Computed values

K₂LiAlCl₆ in Fm3̄m was studied in DFT-r2SCAN, where its electron effective mass for density of states calculations equals 0.58 m0, its N_C (300 K) equals 1.1e+19 cm^-3, its energy offset of the second conduction band from the first equals 1.42 eV, its effective mass of holes equals 1.8 m0, its hole DOS effective mass equals 7.1 m0 and its effective density of states at the valence band edge at 300 K equals 4.7e+20 cm^-3.
Within DFT-r2SCAN, Ba₃H₂As₄O₁₄ in C2/c is found to have an electron effective mass for density of states calculations of 0.52 m0, a N_C (300 K) of 9.3e+18 cm^-3, an energy offset of the second conduction band from the first of 0.60 eV, an effective mass of holes of 31 m0, a hole DOS effective mass of 18 m0 and an effective density of states at the valence band edge at 300 K of 1.9e+21 cm^-3.